Crystal  Symmetry  Case  Theory  (ρλ)_ab [10⁻¹⁶ Ω m²]  c-axis resistivity scaling figure of merit (ρ_0λ) [10⁻¹⁶ Ω m²]
WVSi2  P4mm  -  r²SCAN  11.65  47.45
tetragonal AuAgCu  I4mm  -  AM05  7.828  9.189
rhombohedral Ti2AlN  R-3m  -  BEEF-vdW  15.94  15.46
tetragonal Zr2LiAu  P4/mmm  lattice fixed to that of Zr2PdAu  PBEsol  7.346  9.008